{"compound": "InAl3As3Sb", "space_group": "Pm", "system": "Zn incorporated on the Al sublattice (next to 4 As), 1 of 12 replaced", "method": "hybrid DFT (HSE06)", "remark": "doubtful: it includes the strain energy of another functional's geometry", "energy of substitution [eV]": 1.3}
{"compound": "Ba3NiGe2O8", "space_group": "P-3m1", "system": "Al incorporated on the Ge sublattice, 1 of 4 replaced", "method": "DFT (PBEsol)", "remark": "doubtful: two programs disagree under PBEsol", "M_tot per cell [Bohr magnetons]": 5}
{"compound": "W2AlGe3", "space_group": "Amm2", "method": "r²SCAN+SOC", "ΔHf [eV/atom]": 0.0}
{"compound": "SrMg2InGe", "space_group": "I4mm", "system": "neutral Sr vacancy defect, 25-atom simulation cell", "method": "DFT (PBEsol)", "DOS within ~0.4 eV of EF [states/eV per atom]": 0.282}